PBEsol run on tetragonal Ba4Se3Te [I4/mmm, tetragonal], +1% [110] uniaxial strain, lateral dimensions fixed (remark: without LO-TO splitting) finished: ω_max(Γ) = 130 cm⁻¹